Simulation summary

Within r2SCAN+U+rVV10, VSCl2 (space group #44) is found to have a largest atomic magnetic moment of 1.25 μ_B, a saturation magnetisation μ_0M_s of 0.00 T and an energy change from FM to the most stable non-FM ordering of -36 meV per magnetic atom.